First-principles data

amorphous In-Ga-Zn-O (In:Ga:Zn = 3:1:1), O atom (bonded to 4 In; 3.31 Å from the defect) at an O vacancy holding one H (charge +1; as H on metal; the missing O was bonded to 4 In; nearest metals In at 2.1 Å, In at 2.2 Å, In at 2.6 Å, In at 2.6 Å and In at 3.7 Å) by r²SCAN (remark: such values missed their lab check; a learned potential made the glass) => oxygen-17 quadrupolar coupling C_Q -4.59 MHz, quadrupolar asymmetry parameter ηQ 0.32
amorphous InGaO_x (In/Ga = 3/1), O atom (bonded to 4 In; 3.47 Å from the defect) at interstitial H (charge -1; as a hydroxyl; nearest metals In at 2.6 Å, In at 2.6 Å, In at 2.9 Å, In at 3.2 Å and In at 3.5 Å) by LAK on r²SCAN geometries (remark: such values missed their lab check; a learned potential made the glass; metals trap two of the electrons, and in HSE06 such forms are almost never as stable as charge +1) => oxygen-17 quadrupolar coupling C_Q -2.10 MHz
low-density amorphous InGaZnO4 (5.24 g/cm³), O atom (neighbours Ga at 1.83 Å (which has 4 O), In at 2.06 Å (5 O), In at 2.08 Å (6 O); 2.65 Å from the defect) at an O vacancy holding one H (charge -1; as H on metal; the missing O was bonded to 1 In, 1 Ga and 1 Zn; nearest metals Ga at 1.5 Å, Zn at 1.7 Å, In at 2.3 Å, Zn at 3.0 Å and Zn at 3.3 Å) by LAK on r²SCAN geometries (remark: such values missed their lab check; a learned potential made the glass; it may ionize in a larger cell; metals trap two of the electrons, and in HSE06 such forms are almost never as stable as charge +1) => oxygen-17 quadrupolar coupling C_Q 5.63 MHz, quadrupolar asymmetry parameter ηQ 0.09
amorphous InZnO_x (In/Zn = 2/1), O atom (bonded to 4 Zn; 3.65 Å from the defect) at interstitial H (charge +1; as a hydroxyl; nearest metals Zn at 2.4 Å, Zn at 2.5 Å, Zn at 2.5 Å, In at 2.8 Å and Zn at 2.9 Å) by LAK on r²SCAN geometries (remark: such values missed their lab check; a learned potential made the glass) => oxygen-17 quadrupolar coupling C_Q 1.94 MHz
amorphous In-Ga oxide (In:Ga = 1:2), O atom (neighbours Ga at 2.09 Å (which has 5 O), In at 2.15 Å (5 O), In at 2.18 Å (6 O), In at 2.23 Å (6 O); 2.95 Å from the defect) at interstitial H (charge -1; as H on metal; nearest metals In at 1.9 Å, In at 2.0 Å, Ga at 3.2 Å, Ga at 3.2 Å and In at 3.5 Å) by LAK on r²SCAN geometries (remark: such values missed their lab check; a learned potential made the glass; usually not the lowest form at this charge; includes a lasting rearrangement of the glass) => oxygen-17 quadrupolar coupling C_Q 2.47 MHz, quadrupolar asymmetry parameter ηQ 0.78
amorphous In-Ga-Zn-O (In:Ga:Zn = 1:4:1), O atom (bonded to 2 In and 2 Zn at 1.96 to 2.26 Å), no defects, quench #8 by LAK on r²SCAN geometries (remark: such values missed their lab check; a learned potential made the glass; the sign means little, as η is near 1) => oxygen-17 quadrupolar coupling C_Q 1.81 MHz
amorphous In-Ga-Zn oxide (In:Ga:Zn = 2:1:3), O atom (bonded to 3 In and 1 Zn; 3.18 Å from the defect) at an O vacancy holding one H (charge -1; as H on metal; the missing O was bonded to 2 In and 1 Ga; nearest metals Ga at 2.0 Å, In at 2.4 Å, In at 2.4 Å, Zn at 3.1 Å and Ga at 3.1 Å) by HSE06 on r²SCAN geometries (remark: such values missed their lab check; a learned potential made the glass; it may ionize in a larger cell; metals trap two of the electrons, and in HSE06 such forms are almost never as stable as charge +1; includes a lasting rearrangement of the glass) => oxygen-17 quadrupolar coupling C_Q -2.00 MHz
amorphous GaZnO_x (Ga/Zn = 1/2), O atom (bonded to 1 Ga and 2 Zn at 1.81 to 1.94 Å), no defects, quench #3 by LAK on r²SCAN geometries (remark: such values missed their lab check; a learned potential made the glass) => oxygen-17 quadrupolar coupling C_Q 4.39 MHz
amorphous In-Ga-Zn-O (In:Ga:Zn = 2:3:1), O atom (bonded to 1 In, 1 Ga and 1 Zn; 3.60 Å from the defect) at an O vacancy holding one H (charge +1; as H on metal; the missing O was bonded to 1 In and 2 Ga; nearest metals Ga at 1.6 Å, In at 2.5 Å, Ga at 2.8 Å, Ga at 2.8 Å and In at 3.2 Å) by LAK on r²SCAN geometries (remark: such values missed their lab check; a learned potential made the glass; includes a lasting rearrangement of the glass; the sign means little, as η is near 1) => oxygen-17 quadrupolar coupling C_Q 4.37 MHz
amorphous In-Ga-Zn-O (In:Ga:Zn = 3:2:1), O atom (bonded to 2 In, 1 Ga and 1 Zn at 1.86 to 2.48 Å), no defects, quench #8 by r²SCAN with semicore states (remark: such values missed their lab check; a learned potential made the glass; the sign means little, as η is near 1) => oxygen-17 quadrupolar coupling C_Q 3.78 MHz
amorphous InGaO_x (In/Ga = 2/1), O atom (bonded to 4 In; 3.98 Å from the defect) at an O vacancy (charge 0; the missing O was bonded to 4 In; nearest metals In at 1.8 Å, In at 1.9 Å, In at 2.4 Å, In at 2.5 Å and Ga at 3.5 Å) by HSE06 on r²SCAN geometries (remark: such values missed their lab check; a learned potential made the glass) => oxygen-17 quadrupolar coupling C_Q 2.48 MHz
amorphous GaZnO_x (Ga/Zn = 5/1), O atom (bonded to 2 Ga and 1 Zn; 3.78 Å from the defect) at interstitial H (charge -1; as a hydroxyl; nearest metals Ga at 2.5 Å, Ga at 2.5 Å, Ga at 2.5 Å, Zn at 2.6 Å and Ga at 3.2 Å) by LAK on r²SCAN geometries (remark: such values missed their lab check; a learned potential made the glass; metals trap two of the electrons; the sign means little, as η is near 1) => oxygen-17 quadrupolar coupling C_Q -4.13 MHz
non-crystalline Ga2O3, O atom (bonded to 3 Ga; 3.61 Å from the defect) at an O vacancy holding one H (charge +1; as H on metal; the missing O was bonded to 3 Ga; nearest metals Ga at 1.9 Å, Ga at 2.2 Å, Ga at 2.6 Å, Ga at 2.7 Å and Ga at 2.9 Å) by r²SCAN (remark: such values missed their lab check; a learned potential made the glass) => oxygen-17 quadrupolar coupling C_Q 4.68 MHz, quadrupolar asymmetry parameter ηQ 0.20
amorphous In-Ga-Zn-O (In:Ga:Zn = 1:1:2), O atom (neighbours Zn at 1.92 Å (which has 4 O), In at 2.16 Å (5 O), Zn at 2.29 Å (5 O), In at 2.30 Å (6 O); 3.09 Å from the defect) at an O vacancy holding one H (charge +1; as H on metal; the missing O was bonded to 1 In, 1 Ga and 2 Zn; nearest metals Ga at 1.8 Å, Zn at 2.2 Å, In at 2.5 Å, Zn at 2.9 Å and Ga at 3.2 Å) by LAK on r²SCAN geometries (remark: such values missed their lab check; a learned potential made the glass) => oxygen-17 quadrupolar coupling C_Q -2.37 MHz, quadrupolar asymmetry parameter ηQ 0.52
amorphous In-Ga oxide (In:Ga = 1:5), O atom (bonded to 3 Ga; 2.23 Å from the defect) at an O vacancy holding one H (charge -1; as H on metal; the missing O was bonded to 1 In and 2 Ga; nearest metals Ga at 1.6 Å, In at 1.7 Å, Ga at 2.2 Å, Ga at 3.3 Å and In at 3.4 Å) by LAK on r²SCAN geometries (remark: such values missed their lab check; a learned potential made the glass; metals trap two of the electrons, and in HSE06 such forms are almost never as stable as charge +1; includes a lasting rearrangement of the glass) => oxygen-17 quadrupolar coupling C_Q 4.44 MHz
amorphous In-Zn oxide (In:Zn = 1:5), O atom (bonded to 2 In and 2 Zn; 2.68 Å from the defect) at interstitial H (charge +1; as a hydroxyl; nearest metals Zn at 2.2 Å, Zn at 2.3 Å, Zn at 2.4 Å, Zn at 2.5 Å and Zn at 2.6 Å) by LAK on r²SCAN geometries (remark: such values missed their lab check; a learned potential made the glass) => oxygen-17 quadrupolar coupling C_Q -2.73 MHz
amorphous GaZnO_x (Ga/Zn = 1/1), O atom (bonded to 3 Ga and 1 Zn at 1.85 to 2.25 Å), no defects, quench #4 by r²SCAN with semicore states (remark: such values missed their lab check; a learned potential made the glass) => oxygen-17 quadrupolar coupling C_Q 3.73 MHz
amorphous In-Ga-Zn-O (In:Ga:Zn = 4:1:1), O atom (bonded to 1 In, 1 Ga and 1 Zn at 1.82 to 2.08 Å), no defects, quench #5 by LAK on r²SCAN geometries (remark: such values missed their lab check; a learned potential made the glass) => oxygen-17 quadrupolar coupling C_Q 3.95 MHz
non-crystalline In2O3, O atom (bonded to 3 In; 2.84 Å from the defect) at an O vacancy holding two H (charge 0; as two H on metals; the missing O was bonded to 4 In; nearest metals In at 2.0 Å, In at 2.2 Å, In at 2.3 Å, In at 2.4 Å and In at 3.3 Å) by HSE06 on r²SCAN geometries (remark: such values missed their lab check; a learned potential made the glass) => oxygen-17 quadrupolar coupling C_Q 5.26 MHz
amorphous InGaO_x (In/Ga = 1/1), O atom (bonded to 1 In and 2 Ga; 3.64 Å from the defect) at an O vacancy (charge +2; the missing O was bonded to 3 In and 1 Ga; nearest metals In at 2.0 Å, In at 2.1 Å, Ga at 2.3 Å, In at 2.5 Å and Ga at 3.3 Å) by LAK on r²SCAN geometries (remark: such values missed their lab check; a learned potential made the glass) => oxygen-17 quadrupolar coupling C_Q 5.72 MHz
amorphous In-Ga-Zn oxide (In:Ga:Zn = 1:3:6), O atom (bonded to 1 Ga and 3 Zn; 3.66 Å from the defect) at an O vacancy (charge +2; the missing O was bonded to 1 Ga and 3 Zn; nearest metals Zn at 2.2 Å, Ga at 2.3 Å, Zn at 2.5 Å, Zn at 2.6 Å and Ga at 3.1 Å) by HSE06 on r²SCAN geometries (remark: such values missed their lab check; a learned potential made the glass; includes a lasting rearrangement of the glass; the sign means little, as η is near 1) => oxygen-17 quadrupolar coupling C_Q -2.78 MHz
amorphous In-Ga-Zn oxide (In:Ga:Zn = 5:1:6), O atom (bonded to 2 In and 2 Zn; 3.33 Å from the defect) (the lower in coupling of 2 such) at an O vacancy (charge +2; the missing O was bonded to 2 In and 2 Zn; nearest metals In at 2.2 Å, Zn at 2.5 Å, Zn at 2.5 Å, Zn at 2.9 Å and Zn at 3.2 Å) by r²SCAN (remark: such values missed their lab check; a learned potential made the glass; includes a lasting rearrangement of the glass) => oxygen-17 quadrupolar coupling C_Q -2.41 MHz, quadrupolar asymmetry parameter ηQ 0.86
amorphous InZnO_x (In/Zn = 5/1), O atom (bonded to 3 In and 1 Zn; 2.83 Å from the defect) at an O vacancy (charge 0; the missing O was bonded to 3 In; nearest metals In at 1.7 Å, In at 1.8 Å, In at 2.1 Å, In at 3.5 Å and In at 3.8 Å) by LAK on r²SCAN geometries (remark: such values missed their lab check; a learned potential made the glass; it may ionize in a larger cell) => oxygen-17 quadrupolar coupling C_Q -2.90 MHz
amorphous In-Ga-Zn-O (In:Ga:Zn = 5:1:3), O atom (bonded to 1 In, 1 Ga and 2 Zn; 3.50 Å from the defect) at interstitial H (charge -1; as H on metal; nearest metals In at 1.8 Å, In at 1.9 Å, Zn at 2.8 Å, Ga at 2.9 Å and Zn at 3.2 Å) by HSE06 on r²SCAN geometries (remark: such values missed their lab check; a learned potential made the glass; usually not the lowest form at this charge) => oxygen-17 quadrupolar coupling C_Q 2.18 MHz
amorphous GaZnO_x (Ga/Zn = 2/1), O atom (bonded to 2 Ga and 1 Zn; 2.65 Å from the defect) at an O vacancy holding two H (charge +2; as one H on metal and a hydroxyl; the missing O was bonded to 2 Ga and 2 Zn; nearest metals Ga at 1.9 Å, Zn at 1.9 Å, Ga at 2.4 Å, Zn at 2.5 Å and Zn at 3.3 Å) by HSE06 on r²SCAN geometries (remark: such values missed their lab check; a learned potential made the glass) => oxygen-17 quadrupolar coupling C_Q 5.10 MHz
amorphous In-Ga-Zn-O (In:Ga:Zn = 2:1:1), O atom (bonded to 3 Ga; 3.37 Å from the defect) at an O vacancy with one H 2.9 Å away (charge -1; as H on metal; the missing O was bonded to 2 In, 1 Ga and 1 Zn; the metals nearest to the vacant site are Ga at 1.6 Å, In at 1.9 Å, Zn at 2.3 Å, In at 2.3 Å and Zn at 3.0 Å) by r²SCAN (remark: such values missed their lab check; a learned potential made the glass; it may ionize in a larger cell; metals trap two of the electrons, and in HSE06 such forms are almost never as stable as charge +1) => oxygen-17 quadrupolar coupling C_Q 4.24 MHz, quadrupolar asymmetry parameter ηQ 0.69
amorphous In-Ga-Zn oxide (In:Ga:Zn = 1:3:2), O atom (bonded to 2 Ga and 1 Zn; 3.60 Å from the defect) at an O vacancy (charge +2; the missing O was bonded to 2 Ga; nearest metals Ga at 1.6 Å, Ga at 2.7 Å, Zn at 2.8 Å, Ga at 3.1 Å and In at 3.5 Å) by HSE06 on r²SCAN geometries (remark: such values missed their lab check; a learned potential made the glass; includes a lasting rearrangement of the glass) => oxygen-17 quadrupolar coupling C_Q 4.67 MHz